Computed values

At the r2SCAN level, WInO₄ [P-1, No. 2] shows a bulk modulus of 186 GPa.
According to r²SCAN+D4, Zr₃LiTe₆ [P-3m1, No. 164] has a bulk modulus of 30 GPa.
At the r²SCAN+rVV10 level, Ti₂CsOTe₂ [P4/mmm, No. 123] shows a bulk modulus of 47 GPa.
According to r2SCAN, Bi₂PtPd [P-3m1, No. 164] has a bulk modulus of 107 GPa.
According to r2SCAN, AlTiZr [P6₃/mmc, No. 194] has a bulk modulus of 105 GPa.
According to r²SCAN+rVV10, InY₃Te₂ [Immm, No. 71] has a bulk modulus of 61 GPa.
At the r2SCAN level, Ho2PSe [Pmmn] shows a bulk modulus of 90 GPa.
At the r2SCAN level, Sc₄SbTe₃ [P6₃/mmc, No. 194] shows a bulk modulus of 68 GPa.